Calculated properties

crystal, symmetry, case, theory, result, lab value
ZnO, -, "(100) film, about 11 Å thick, with Cu for the outermost Zn", PBEsol, mean distance to the nearest neighbour 1.894 Å; height between the outermost atoms 8.688 Å; distance from a replaced site to the nearest atom of the rest of the film 1.834 Å, -
rock-salt CaO, Fm-3m, "(001) surface, 7.2 Å film", r²SCAN, electron affinity 0.9 eV, CaO (Fm-3m): electron affinity 1 eV